La5Zr3N8 [#166] was studied in r2SCAN, where its imaginary part of the interband dielectric function at 3 eV equals 4.3 and its imaginary part of the interband dielectric function at 5 eV equals 5.3. Within r2SCAN, Ta3VMn2 [#123] is found to have an imaginary part of the interband dielectric function at 3 eV of 24 and an imaginary part of the interband dielectric function at 5 eV of 15.